| formula | space group | theory | remark | result |
|---|---|---|---|---|
| Ag2ZnSiO4 | I-4 | r²SCAN | signs depend on the cell's orientation | piezoelectric matrix element e14 (stress-charge form) 0.40 C m⁻²; piezoelectric matrix element e15 (stress-charge form) 0.03 C m⁻²; piezoelectric matrix element e31 (stress-charge form) -0.41 C m⁻²; piezoelectric matrix element e36 (stress-charge form) 0.13 C m⁻² |
| Sr2LaF7 | P3m1 | r²SCAN | signs depend on the cell's orientation | piezoelectric matrix element e15 (stress-charge form) -0.02 C m⁻²; piezoelectric matrix element e22 (stress-charge form) -0.46 C m⁻²; piezoelectric matrix element e31 (stress-charge form) -0.04 C m⁻²; piezoelectric matrix element e33 (stress-charge form) -0.70 C m⁻² |
| Nb2Rh2GaSb | I-42d | r²SCAN | signs depend on the cell's orientation | piezoelectric matrix element e14 (stress-charge form) 0.44 C m⁻²; piezoelectric matrix element e36 (stress-charge form) 0.49 C m⁻² |
| Au2SnS3 | Cmc21 | r²SCAN+rVV10 and r²SCAN | signs depend on the cell's orientation | piezoelectric matrix element e15 (stress-charge form) -0.03 C m⁻²; piezoelectric matrix element e24 (stress-charge form) -0.08 C m⁻²; piezoelectric matrix element e31 (stress-charge form) 0.01 C m⁻²; piezoelectric matrix element e32 (stress-charge form) -0.08 C m⁻²; piezoelectric matrix element e33 (stress-charge form) 0.15 C m⁻² |